{"formula": "amorphous InGaO_x (In/Ga = 1/5)", "case": "O atom (bonded to 2 Ga; 3.69 Å from the defect) at interstitial H (charge +1; as a hydroxyl; nearest metals Ga at 2.3 Å, Ga at 2.5 Å, Ga at 2.5 Å, Ga at 2.7 Å and Ga at 3.2 Å)", "xc": "LAK on r2SCAN geometries", "remark": "such values missed their lab check; a learned potential made the glass", "quadrupole coupling C_Q of ¹⁷O [MHz]": -6.42}
{"formula": "amorphous 3:2:1 indium-gallium-zinc oxide", "case": "O atom (bonded to 3 In and 1 Ga; 3.30 Å from the defect) at interstitial H (charge -1; as a hydroxyl; nearest metals Ga at 2.4 Å, In at 2.7 Å, Ga at 2.8 Å, Ga at 3.0 Å and Ga at 3.0 Å)", "xc": "r2SCAN", "remark": "such values missed their lab check; a learned potential made the glass; metals trap two of the electrons, and in HSE06 such forms are almost never as stable as charge +1", "quadrupole coupling C_Q of ¹⁷O [MHz]": 2.53, "field-gradient asymmetry η": 0.65}
{"formula": "amorphous GaZnO_x (Ga/Zn = 1/1)", "case": "O atom (bonded to 2 Ga and 2 Zn; to 1 Ga and 2 Zn without the defect; 2.82 Å from the defect) at interstitial H (charge -1; as H on metal; nearest metals Ga at 1.6 Å, Ga at 2.5 Å, Zn at 2.7 Å, Ga at 2.8 Å and Zn at 3.0 Å)", "xc": "r2SCAN", "remark": "such values missed their lab check; a learned potential made the glass; usually not the lowest form at this charge; includes a lasting rearrangement of the glass", "quadrupole coupling C_Q of ¹⁷O [MHz]": 3.93, "field-gradient asymmetry η": 0.55}
{"formula": "amorphous In-Zn oxide (In:Zn = 5:1)", "case": "O atom (bonded to 3 In at 2.09 to 2.21 Å), defect-free, quenched sample 7", "xc": "HSE06 on r2SCAN geometries", "remark": "such values missed their lab check; a learned potential made the glass", "quadrupole coupling C_Q of ¹⁷O [MHz]": -2.24}
{"formula": "amorphous In-Ga oxide (In:Ga = 1:1)", "case": "O atom (bonded to 2 In and 1 Ga at 1.86 to 2.18 Å), defect-free, quenched sample 5", "xc": "r2SCAN", "remark": "such values missed their lab check; a learned potential made the glass", "quadrupole coupling C_Q of ¹⁷O [MHz]": 5.44, "field-gradient asymmetry η": 0.13}
{"formula": "amorphous 1:3:2 indium-gallium-zinc oxide", "case": "O atom (bonded to 1 In and 2 Zn; to 2 In and 2 Zn without the defect; 2.34 Å from the defect) at interstitial H (charge -1; as a hydroxyl; nearest metals Ga at 2.4 Å, Zn at 2.5 Å, In at 2.6 Å, Zn at 2.8 Å and Zn at 2.8 Å)", "xc": "LAK on r2SCAN geometries", "remark": "such values missed their lab check; a learned potential made the glass; metals trap two of the electrons, and in HSE06 such forms are almost never as stable as charge +1", "quadrupole coupling C_Q of ¹⁷O [MHz]": 4.96}
{"formula": "amorphous InGaZnO4 (cooled at 3 K/ps)", "case": "O atom (bonded to 1 Ga and 2 Zn; 3.05 Å from the defect) at interstitial H (charge -1; as a hydroxyl; nearest metals Ga at 2.3 Å, Zn at 2.4 Å, Zn at 2.5 Å, Zn at 2.6 Å and In at 2.6 Å)", "xc": "LAK on r2SCAN geometries", "remark": "such values missed their lab check; a learned potential made the glass; it may ionize in a larger cell; metals trap two of the electrons, and in HSE06 such forms are almost never as stable as charge +1", "quadrupole coupling C_Q of ¹⁷O [MHz]": 4.12}
{"formula": "amorphous In-Zn oxide (In:Zn = 1:2)", "case": "O atom (bonded to 1 In and 3 Zn; 3.77 Å from the defect) at interstitial H (charge -1; as a hydroxyl; nearest metals Zn at 2.5 Å, In at 2.8 Å, Zn at 2.9 Å, Zn at 3.1 Å and In at 3.1 Å)", "xc": "r2SCAN", "remark": "such values missed their lab check; a learned potential made the glass; it may ionize in a larger cell; metals trap two of the electrons, and in HSE06 such forms are almost never as stable as charge +1", "quadrupole coupling C_Q of ¹⁷O [MHz]": 1.22, "field-gradient asymmetry η": 0.69}
{"formula": "amorphous GaZnO_x (Ga/Zn = 5/1)", "case": "O atom (of a hydroxyl; neighbours Ga at 1.86 Å (which has 4 O), Ga at 2.04 Å (5 O); H at 1.007 Å; 1.01 Å from the defect) at interstitial H (charge +1; as a hydroxyl; nearest metals Ga at 2.3 Å, Ga at 2.5 Å, Zn at 2.6 Å, Ga at 2.6 Å and Zn at 3.1 Å)", "xc": "r2SCAN", "remark": "such values missed their lab check; a learned potential made the glass", "quadrupole coupling C_Q of ¹⁷O [MHz]": 5.37, "field-gradient asymmetry η": 0.52}
{"formula": "amorphous InZnO_x (In/Zn = 2/1)", "case": "O atom (bonded to 4 In at 2.13 to 2.26 Å), pristine, quenched model 3", "xc": "r2SCAN", "remark": "such values missed their lab check; a learned potential made the glass", "quadrupole coupling C_Q of ¹⁷O [MHz]": -3.01, "field-gradient asymmetry η": 0.62}
{"formula": "amorphous 4:1:1 indium-gallium-zinc oxide", "case": "O atom (bonded to 3 In and 2 Zn; 2.94 Å from the defect) at interstitial H (charge -1; as H on metal; nearest metals Zn at 1.7 Å, In at 1.9 Å, In at 3.1 Å, Zn at 3.2 Å and In at 3.2 Å)", "xc": "r2SCAN", "remark": "such values missed their lab check; a learned potential made the glass; usually not the lowest form at this charge", "quadrupole coupling C_Q of ¹⁷O [MHz]": 2.02, "field-gradient asymmetry η": 0.75}
{"formula": "amorphous 2:1:2 indium-gallium-zinc oxide", "case": "O atom (bonded to 2 In and 2 Zn; to 1 In and 2 Zn without the defect; 2.98 Å from the defect) at an O vacancy (charge +2; the missing O was bonded to 1 In and 3 Zn; nearest metals Zn at 1.9 Å, Zn at 2.4 Å, Zn at 2.4 Å, In at 2.6 Å and Zn at 3.1 Å)", "xc": "r2SCAN", "remark": "such values missed their lab check; a learned potential made the glass", "quadrupole coupling C_Q of ¹⁷O [MHz]": -2.62, "field-gradient asymmetry η": 0.64}
{"formula": "amorphous In-Ga-Zn oxide (In:Ga:Zn = 2:3:1)", "case": "O atom (neighbours Ga at 1.88 Å (which has 4 O), In at 2.05 Å (5 O), In at 2.36 Å (7 O), In at 2.44 Å (6 O); 2.31 Å from the defect) at an O vacancy (charge +2; the missing O was bonded to 3 In and 1 Ga; nearest metals In at 2.4 Å, In at 2.4 Å, In at 2.5 Å, Ga at 2.6 Å and Ga at 2.6 Å)", "xc": "HSE06 on r2SCAN geometries", "remark": "such values missed their lab check; a learned potential made the glass; includes a lasting rearrangement of the glass", "quadrupole coupling C_Q of ¹⁷O [MHz]": -2.45, "field-gradient asymmetry η": 0.88}
{"formula": "amorphous InGaO_x (In/Ga = 2/1)", "case": "O atom (bonded to 3 In; 2.76 Å from the defect) (the lower in coupling of 2 such) at an O vacancy holding one H (charge +1; as H on metal; the missing O was bonded to 2 In and 1 Ga; nearest metals Ga at 1.9 Å, In at 2.1 Å, In at 2.2 Å, In at 3.4 Å and In at 3.6 Å)", "xc": "LAK on r2SCAN geometries", "remark": "such values missed their lab check; a learned potential made the glass", "quadrupole coupling C_Q of ¹⁷O [MHz]": 2.33}
{"formula": "amorphous In-Ga-Zn oxide (In:Ga:Zn = 1:4:1)", "case": "O atom (bonded to 1 In and 2 Ga at 1.81 to 2.07 Å), defect-free, quenched sample 5", "xc": "r2SCAN", "remark": "such values missed their lab check; a learned potential made the glass", "quadrupole coupling C_Q of ¹⁷O [MHz]": 4.75, "field-gradient asymmetry η": 0.40}
{"formula": "amorphous GaZnO_x (Ga/Zn = 2/1)", "case": "O atom (bonded to 3 Ga at 1.88 to 1.91 Å), pristine, quenched model 8", "xc": "r2SCAN", "remark": "such values missed their lab check; a learned potential made the glass", "quadrupole coupling C_Q of ¹⁷O [MHz]": 5.30, "field-gradient asymmetry η": 0.43}